Calculated properties

| Crystal | Space group | System | Theory | Remark | Result |
|---|---|---|---|---|---|
| scandium zinc nickel boride ScZn₂NiB | P4/mmm, no. 123 | - | PBEsol | without LO-TO splitting | ω_max(Γ) 636 cm^-1 |
| cobalt nickel germanide Co₂NiGe₂ | R3m, no. 160 | ε_[112̄0] = -1.6%, uniaxial | PBEsol | - | V/N 11.6 Å3/atom |
| lithium rhodium oxide Li₃RhO₄ | Cmmm, no. 65 | - | PBEsol | not the ground state | density of states N(E) averaged over approximately E_F ± 0.2 eV 0.201 states/eV per atom; degree of spin polarisation around E_F -17.05 %; arithmetic mean of the Voigt and Reuss shear moduli 57.26 GPa; modulus of elasticity (Hill average) 144.3 GPa; maximum local spin moment 0.820 μ_B; ν (Hill average) 0.260 |
| hafnium niobium vanadium carbide HfNb₂VC₄ | P4/mmm, no. 123 | - | HSE06 | - | density of states N(E) averaged over approximately E_F ± 0.2 eV 0.366 states/eV per atom |